| Crystal | Case | Theory | Remark | Result |
|---|---|---|---|---|
| clean (111) surface of copper | reaction Ru(chd)(CO)3 → Ru(CO)3* + chd* (Ru(chd)(CO)3 = tricarbonyl(1,3-cyclohexadiene)ruthenium) at a full inhibitor layer of 3-hexyne (bound by hexyne → C6H9* + ½ H2; 2.7 per nm²), less one molecule per cell,, 10 Pa gas pressure, 1.48 nm² cell | transition-state theory on optB88-vdW//r²SCAN+rVV10 | not checked against measurements; a by-product's leaving isn't counted; from a constrained structure, not a true saddle; the inhibitors move aside, over an unknown barrier; the product can fall back, so it assumes a further step that takes 1 s; the top may be a constrained point on the way into the layer; with estimated vibrations | log10 of the net rate per site in s⁻¹, ignoring competing reactions (150 °C) -0.9; log10 of the net rate per site in s⁻¹, ignoring competing reactions (250 °C) -3.1; log10 of the net rate per site in s⁻¹, ignoring competing reactions (350 °C) -4.7 |
| amorphous MoO3 with 4.1 OH per nm² (a model of molybdenum's native oxide) | reaction MoCl5 → MoCl4* + Cl* at a full inhibitor layer of (dimethylamino)trimethylsilane (bound by SiMe3(NMe2) + H* → SiC3H9* + C2H7N; 2.7 per nm²), 1.46 nm² cell, gas at 10 Pa | transition-state theory on HSE06-D3(BJ)//r²SCAN+rVV10 | not checked against measurements; a product has no bond to the surface, and might desorb; an electron may have moved between the precursor and the surface; from a constrained structure, not a true saddle; its electronic state is in doubt; may be too low, as electrons probably enter the slab's coarsely sampled conduction band; one patch of a glass that a learned potential made; the product can fall back, so it assumes a further step that takes 1 s; with estimated vibrations | log10 of the net rate per site in s⁻¹, ignoring competing reactions (250 °C) -8.5; log10 of the net rate per site in s⁻¹, ignoring competing reactions (400 °C) -9.7; log10 of the net rate per site in s⁻¹, ignoring competing reactions (550 °C) -10.3 |
| hydroxylated m-HfO2(-111) (2.3 terminal OH/nm², 2.3 bridging OH/nm²) | reaction Ru(tmm)(CO)3 → Ru(tmm)(CO)2* + CO (Ru(tmm)(CO)3 = tricarbonyl(trimethylenemethane)ruthenium) at a full inhibitor layer of (dimethylamino)trimethylsilane (bound by SiMe3(NMe2) + H* → SiC3H9* + C2H7N; 3.1 per nm²), 10 Pa gas pressure, 1.31 nm² cell | transition-state theory on ωB97M-V//r²SCAN+rVV10 | not checked against measurements; from a constrained structure, not a true saddle; the final products' energy is unknown; with estimated vibrations | log10 of the net rate per site in s⁻¹, ignoring competing reactions (150 °C) -50.0; log10 of the net rate per site in s⁻¹, ignoring competing reactions (250 °C) -40.6; log10 of the net rate per site in s⁻¹, ignoring competing reactions (350 °C) -34.2 |
| amorphous Ta2O5 with 4.7 OH/nm² | reaction MoCp2H2 → MoH(C5H5)2* + H* (MoCp2H2 = bis(cyclopentadienyl)dihydridomolybdenum), 10 Pa gas pressure, 1.27 nm² cell | transition-state theory on ωB97M-V//r²SCAN+rVV10 | r2SCAN+rVV10 missed its lab check on sticking probabilities; one patch of a glass that a learned potential made; the product can fall back, so it assumes a further step that takes 1 s; the slab has a lower form; with estimated vibrations | log10 of the net rate per site in s⁻¹, ignoring competing reactions (150 °C) -11.3; log10 of the net rate per site in s⁻¹, ignoring competing reactions (250 °C) -9.6; log10 of the net rate per site in s⁻¹, ignoring competing reactions (350 °C) -10.2; log10 of the net rate per site in s⁻¹, ignoring competing reactions (450 °C) -10.7 |
| clean (0001) surface of ruthenium | reaction [C4H10Si]* + Ru(tmm)(CO)3 → [C4H10Si]Ru(tmm)(CO)2* + CO (Ru(tmm)(CO)3 = tricarbonyl(trimethylenemethane)ruthenium) at a full inhibitor layer of butylsilane (bound by SiH3(nBu) → SiC4H10* + H2; 6.3 per nm²), less one molecule per cell,, 10 Pa gas pressure, 1.57 nm² cell | transition-state theory on rev-vdW-DF2//r²SCAN+rVV10 | not checked against measurements; a structure isn't fully relaxed; from a constrained structure, not a true saddle; the final products' energy is unknown; the reference layer relaxed to a lower form; with estimated vibrations | log10 of the net rate per site in s⁻¹, ignoring competing reactions (150 °C) -78.3; log10 of the net rate per site in s⁻¹, ignoring competing reactions (250 °C) -63.6; log10 of the net rate per site in s⁻¹, ignoring competing reactions (350 °C) -53.5 |
| molybdenum (110) surface with an ordered (2×1) oxygen adlayer in three-fold hollows at half-monolayer coverage | reaction MoO2Cl2 → MoO2Cl* + Cl*, 10 Pa gas pressure, 1.12 nm² cell | transition-state theory on rev-vdW-DF2//r²SCAN+rVV10 | this method missed its lab check on sticking probabilities; a bond of the adsorbed molecule is much longer than in the gas; a lower path may exist; its electronic state is in doubt; other bonds change too; the path was followed in a higher electronic state; the product can fall back, so it assumes a further step that takes 1 s | log10 of the net rate per site in s⁻¹, ignoring competing reactions (150 °C) 0.3; log10 of the net rate per site in s⁻¹, ignoring competing reactions (250 °C) 0.3; log10 of the net rate per site in s⁻¹, ignoring competing reactions (350 °C) 0.3; log10 of the net rate per site in s⁻¹, ignoring competing reactions (450 °C) 0.1 |
| clean (111) surface of iridium | reaction [C4H9S]* + HfCl4 → Cl* + [C4H9S]HfCl3 at a full inhibitor layer of butanethiol (bound by BuSH → C4H9S* + ½ H2; 5.7 per nm²), less one molecule per cell,, 10 Pa gas pressure, 1.59 nm² cell | transition-state theory on rev-vdW-DF2//r²SCAN+rVV10 | not checked against measurements; from a constrained structure, not a true saddle; the separated products may be too high; the top may be a constrained point on the way into the layer; with estimated vibrations | log10 of the net rate per site in s⁻¹, ignoring competing reactions (150 °C) -12.2; log10 of the net rate per site in s⁻¹, ignoring competing reactions (250 °C) -9.9; log10 of the net rate per site in s⁻¹, ignoring competing reactions (350 °C) -8.3 |
| OH-covered Cu2O(100) (5.6 bridging OH per nm²), a model for native Cu oxide | reaction HfCl4 → HfCl3* + Cl* at a full inhibitor layer of bis(dimethylamino)dimethylsilane (bound by SiMe2(NMe2)2 + H* → SiC4H12N* + C2H7N; 1.4 per nm²), less one molecule per cell,, 10 Pa gas pressure, 1.43 nm² cell | transition-state theory on r²SCAN+rVV10 | not checked against measurements; from a constrained structure, not a true saddle; in the adsorbed product the ligand only bridges to the surface; no saddle was found; the product can fall back, so it assumes a further step that takes 1 s; with estimated vibrations | log10 of the net rate per site in s⁻¹, ignoring competing reactions (150 °C) 0.1; log10 of the net rate per site in s⁻¹, ignoring competing reactions (250 °C) 0.2; log10 of the net rate per site in s⁻¹, ignoring competing reactions (350 °C) 0.3 |
| bare W(110) | reaction Hf(NMe2)4 → C8H23HfN4* + H* (by C-H scission; Hf(NMe2)4 = tetrakis(dimethylamido)hafnium) at a full inhibitor layer of benzoic acid (bound by PhCOOH → C7H5O2* + ½ H2; 2.0 per nm²), 1.48 nm² cell, gas at 10 Pa | transition-state theory on optB88-vdW//r²SCAN+rVV10 | not checked against measurements; assumes that the H is carried off; with estimated vibrations | log10 of the net rate per site in s⁻¹, ignoring competing reactions (150 °C) -3.0; log10 of the net rate per site in s⁻¹, ignoring competing reactions (250 °C) -3.7; log10 of the net rate per site in s⁻¹, ignoring competing reactions (350 °C) -4.2 |
| bare TiC(100) surface | reaction Hf(NEtMe)4 → C12H31HfN4* + H* (by C-H scission; Hf(NEtMe)4 = tetrakis(ethylmethylamido)hafnium), 10 Pa gas pressure, 1.21 nm² cell | transition-state theory on optB88-vdW//r²SCAN+rVV10 | r2SCAN+rVV10 missed its lab check on sticking probabilities; crowded by its periodic images; the product can fall back, so it assumes a further step that takes 1 s | log10 of the net rate per site in s⁻¹, ignoring competing reactions (150 °C) -2.3; log10 of the net rate per site in s⁻¹, ignoring competing reactions (250 °C) -1.5; log10 of the net rate per site in s⁻¹, ignoring competing reactions (350 °C) -3.1; log10 of the net rate per site in s⁻¹, ignoring competing reactions (450 °C) -5.3 |
| amorphous SiO2 with 4.1 OH/nm² | reaction O-H* + Ru(EtCp)2 → O-Ru(EtCp)* + EtCpH (Ru(EtCp)2 = bis(ethylcyclopentadienyl)ruthenium) at a full inhibitor layer of tris(dimethylamino)(methyl)silane (bound by SiMe(NMe2)3 + H* → SiC5H15N2* + C2H7N; 1.4 per nm²), 10 Pa gas pressure, 1.45 nm² cell | transition-state theory on ωB97M-V//r²SCAN+rVV10 | not checked against measurements; one patch of a glass that a learned potential made; the slab has a lower form; with estimated vibrations | log10 of the net rate per site in s⁻¹, ignoring competing reactions (150 °C) -24.4; log10 of the net rate per site in s⁻¹, ignoring competing reactions (250 °C) -20.4 |
| bare Co(0001) | reaction Co(CO)3(NO) → O* + C3CoNO3*, 0.84 nm² cell, gas at 10 Pa | transition-state theory on r²SCAN+rVV10 | this method missed its lab check on sticking probabilities; with estimated vibrations | log10 of the net rate per site in s⁻¹, ignoring competing reactions (150 °C) 4.3; log10 of the net rate per site in s⁻¹, ignoring competing reactions (250 °C) 4.2; log10 of the net rate per site in s⁻¹, ignoring competing reactions (350 °C) 4.2; log10 of the net rate per site in s⁻¹, ignoring competing reactions (450 °C) 4.2 |
| hydroxylated monoclinic ZrO2(-111) with 4.5 bridging OH nm⁻² | reaction Zr(NMe2)4 → Zr(NMe2)3* + NMe2* (Zr(NMe2)4 = tetrakis(dimethylamido)zirconium) at a full inhibitor layer of butanethiol (bound by BuSH + OH* → C4H9S* + H2O; 3.0 per nm²), less one molecule per cell,, 10 Pa gas pressure, 1.33 nm² cell | transition-state theory on r²SCAN+rVV10 | not checked against measurements; a lower path may exist; from a constrained structure, not a true saddle; in the adsorbed product the ligand only bridges to the surface; the product can fall back, so it assumes a further step that takes 1 s; the rate leaves out the wait in a deeper state, so may be far too fast; the top may be a constrained point on the way into the layer; the top of the way in, as none of the reaction's own was located; with estimated vibrations | log10 of the net rate per site in s⁻¹, ignoring competing reactions (150 °C) 0.5; log10 of the net rate per site in s⁻¹, ignoring competing reactions (250 °C) -2.7; log10 of the net rate per site in s⁻¹, ignoring competing reactions (350 °C) -5.7 |
| hydroxylated (0001) face of hexagonal La2O3 at an areal OH density of 10.0 nm⁻² | reaction [C6H5N]H* + Hf(NMe2)4 → [C6H5N]Hf(NMe2)3* + HNMe2 (Hf(NMe2)4 = tetrakis(dimethylamido)hafnium) at a full inhibitor layer of aniline (bound by aniline + OH* → C6H6N* + H2O; 3.3 per nm²), 10 Pa gas pressure, 1.20 nm² cell | transition-state theory on HSE06-D3(BJ)//r²SCAN+rVV10 | not checked against measurements; a higher saddle may lie on the way; an unconfirmed saddle; other bonds change too; the slab has a lower form; the surface has many forms, and lower ones may exist; the true top may be higher; with estimated vibrations | log10 of the net rate per site in s⁻¹, ignoring competing reactions (150 °C) -19.9; log10 of the net rate per site in s⁻¹, ignoring competing reactions (250 °C) -17.5; log10 of the net rate per site in s⁻¹, ignoring competing reactions (350 °C) -15.8 |
| amorphous Si3N4 surface with 4.3 NH2 nm⁻² and 4.3 NH nm⁻² | reaction N-H* + Ru(EtCp)(dmpd) → N-Ru(dmpd)* + EtCpH (Ru(EtCp)(dmpd) = (2,4-dimethylpentadienyl)(ethylcyclopentadienyl)ruthenium) at a full inhibitor layer of butanal (bound by butanal → C4H8O*; 0.9 per nm²), 10 Pa gas pressure, 1.16 nm² cell | transition-state theory on optB88-vdW//r²SCAN+rVV10 | not checked against measurements; crowded by its periodic images; its edge-sharing tetrahedra may be unusually reactive; one patch of a glass that a learned potential made; the slab has a lower form; with estimated vibrations | log10 of the net rate per site in s⁻¹, ignoring competing reactions (150 °C) -14.9; log10 of the net rate per site in s⁻¹, ignoring competing reactions (250 °C) -11.3; log10 of the net rate per site in s⁻¹, ignoring competing reactions (350 °C) -9.0 |
| amorphous TiO2 with 4.1 OH per nm², carrying the product of O-H* + Ru(EtCp)(NC4H4) → O-Ru(EtCp)* + pyrrole | reaction Ru(EtCp)* + H2 → RuH* + EtCpH, 1.46 nm² cell, gas at 10 Pa | transition-state theory on HSE06-D3(BJ)//r²SCAN+rVV10 | not checked against measurements; from a constrained structure, not a true saddle; one patch of a glass that a learned potential made; with estimated vibrations | log10 of the net rate per site in s⁻¹, ignoring competing reactions (150 °C) -18.9; log10 of the net rate per site in s⁻¹, ignoring competing reactions (250 °C) -13.7; log10 of the net rate per site in s⁻¹, ignoring competing reactions (350 °C) -10.3; log10 of the net rate per site in s⁻¹, ignoring competing reactions (450 °C) -7.8 |
| bare C54 TiSi2(001) surface | reaction Hf(MeCp)2Me2 → C14H19Hf* + H* (by C-H scission; Hf(MeCp)2Me2 = dimethylbis(methylcyclopentadienyl)hafnium), 10 Pa gas pressure, 1.57 nm² cell | transition-state theory on r²SCAN+rVV10 | this method missed its lab check on sticking probabilities; assumes that the H is carried off; includes a rearrangement of the surface; other bonds change too; the slab has a lower form | log10 of the net rate per site in s⁻¹, ignoring competing reactions (150 °C) 2.4; log10 of the net rate per site in s⁻¹, ignoring competing reactions (250 °C) 3.8; log10 of the net rate per site in s⁻¹, ignoring competing reactions (350 °C) 3.9; log10 of the net rate per site in s⁻¹, ignoring competing reactions (450 °C) 3.4 |
| H-passivated Si(100)-2×1 with each dimer atom bonded to one H | reaction Si-H* + Ru(tmm)(CO)3 → Si-Ru(CO)3(tmm·H)* (Ru(tmm)(CO)3 = tricarbonyl(trimethylenemethane)ruthenium), 10 Pa gas pressure, 1.18 nm² cell | transition-state theory on optB88-vdW//r²SCAN+rVV10 | r2SCAN+rVV10 missed its lab check on sticking probabilities; from a constrained structure, not a true saddle; with estimated vibrations | log10 of the net rate per site in s⁻¹, ignoring competing reactions (350 °C) -8.0; log10 of the net rate per site in s⁻¹, ignoring competing reactions (450 °C) -6.8 |
| bare TiN(100) surface | reaction [C4H9S]* + SiH3(NSi2H6) → NSi2H6* + [C4H9S]SiH3 at a full inhibitor layer of butanethiol (bound by BuSH → C4H9S* + ½ H2; 5.6 per nm²), less one molecule per cell,, 10 Pa gas pressure, 1.78 nm² cell | transition-state theory on optB88-vdW//r²SCAN+rVV10 | not checked against measurements; a higher saddle may lie on the way; an unconfirmed saddle; its electronic state is in doubt; other bonds change too; the reference layer relaxed to a lower form; with estimated vibrations | log10 of the net rate per site in s⁻¹, ignoring competing reactions (150 °C) -22.8; log10 of the net rate per site in s⁻¹, ignoring competing reactions (250 °C) -19.1; log10 of the net rate per site in s⁻¹, ignoring competing reactions (350 °C) -16.6 |
| bare TaN(100) (cubic, distorted) | reaction [C5H14NSi]* + HfCl4 → Cl* + [C5H14NSi]HfCl3* at a full inhibitor layer of (dimethylamino)trimethylsilane (bound by SiMe3(NMe2) → SiC5H14N* + ½ H2; 1.9 per nm²), 10 Pa gas pressure, 1.54 nm² cell | transition-state theory on optB88-vdW//r²SCAN+rVV10 | not checked against measurements; an upper limit; from a constrained structure, not a true saddle; its electronic state is in doubt; other bonds change too; the final products' energy is unknown; the ideal slab's distortion is peculiar to this cell; the true top may be higher; with estimated vibrations | log10 of the net rate per site in s⁻¹, ignoring competing reactions (150 °C) -34.8; log10 of the net rate per site in s⁻¹, ignoring competing reactions (250 °C) -25.7; log10 of the net rate per site in s⁻¹, ignoring competing reactions (350 °C) -19.5 |
| hydrogen-passivated Si0.5Ge0.5(100)-(2×1) surface with a single H on every dimer atom | reaction Ge-H* + GeCl4 → Ge-Cl* + GeHCl3, 10 Pa gas pressure, 1.22 nm² cell | transition-state theory on optB88-vdW//r²SCAN+rVV10 | r2SCAN+rVV10 missed its lab check on sticking probabilities; a lower path may exist; one random arrangement of the alloy | log10 of the net rate per site in s⁻¹, ignoring competing reactions (150 °C) -6.1; log10 of the net rate per site in s⁻¹, ignoring competing reactions (250 °C) -4.8; log10 of the net rate per site in s⁻¹, ignoring competing reactions (350 °C) -3.9; log10 of the net rate per site in s⁻¹, ignoring competing reactions (450 °C) -3.3 |
| amorphous Al2O3 with 7.2 OH/nm² | reaction O-[C4H12NSi]* + MoCl5 → O-MoCl4* + [C4H12NSi]Cl at a full inhibitor layer of bis(dimethylamino)dimethylsilane (bound by SiMe2(NMe2)2 + H* → SiC4H12N* + C2H7N; 1.8 per nm²), 10 Pa gas pressure, 1.11 nm² cell | transition-state theory on optB88-vdW//r²SCAN+rVV10 | not checked against measurements; an unconfirmed saddle; one patch of a glass that a learned potential made; other bonds change too; the slab has a lower form; with estimated vibrations | log10 of the net rate per site in s⁻¹, ignoring competing reactions (250 °C) -4.2; log10 of the net rate per site in s⁻¹, ignoring competing reactions (400 °C) -3.5; log10 of the net rate per site in s⁻¹, ignoring competing reactions (550 °C) -3.1 |
| 4H-SiC(0001), with one OH on each top Si atom | reaction Mo(PhEt)2 → Mo(PhEt)* + PhEt (Mo(PhEt)2 = bis(ethylbenzene)molybdenum), 0.98 nm² cell, gas at 10 Pa | transition-state theory on HSE06-D3(BJ)//r²SCAN+rVV10 | r2SCAN+rVV10 missed its lab check on sticking probabilities; a lower path may exist; an electron probably moves on adsorption; crowded by its periodic images; its electronic state is in doubt; on the hexagonally stacked one of this polytype's two terraces; the path was followed in a higher electronic state; the saddle covers only part of the step; the saddle may be that of another motion | log10 of the net rate per site in s⁻¹, ignoring competing reactions (150 °C) -18.4; log10 of the net rate per site in s⁻¹, ignoring competing reactions (250 °C) -15.1; log10 of the net rate per site in s⁻¹, ignoring competing reactions (350 °C) -12.8; log10 of the net rate per site in s⁻¹, ignoring competing reactions (450 °C) -11.1 |
| H-passivated Ge(100)-2×1 with each dimer atom bonded to one H | reaction MoO2Cl2 → MoO2Cl2* (in which the surface's Ge-Ge bond parts), 10 Pa gas pressure, 1.28 nm² cell | transition-state theory on optB88-vdW//r²SCAN+rVV10 | r2SCAN+rVV10 missed its lab check on sticking probabilities; its electronic state is in doubt; the product can fall back, so it assumes a further step that takes 1 s; with estimated vibrations | log10 of the net rate per site in s⁻¹, ignoring competing reactions (150 °C) -9.8; log10 of the net rate per site in s⁻¹, ignoring competing reactions (250 °C) -8.8; log10 of the net rate per site in s⁻¹, ignoring competing reactions (350 °C) -9.5; log10 of the net rate per site in s⁻¹, ignoring competing reactions (450 °C) -10.0 |
| hydroxylated wz-ZnO(0001) slab with a bridging OH surface density of 5.6 nm⁻² | reaction O-[C3H9Si]* + MoO2Cl2 → O-MoOCl2(O[C3H9Si])* at a full inhibitor layer of (dimethylamino)trimethylsilane (bound by SiMe3(NMe2) + H* → SiC3H9* + C2H7N; 2.8 per nm²), less one molecule per cell,, 10 Pa gas pressure, 1.44 nm² cell | transition-state theory on optB88-vdW//r²SCAN+rVV10 | not checked against measurements; an unconfirmed saddle; other bonds change too; the polar slab has an unscreened field; the product can fall back, so it assumes a further step that takes 1 s; with estimated vibrations | log10 of the net rate per site in s⁻¹, ignoring competing reactions (250 °C) -8.8; log10 of the net rate per site in s⁻¹, ignoring competing reactions (400 °C) -4.2; log10 of the net rate per site in s⁻¹, ignoring competing reactions (550 °C) -4.2 |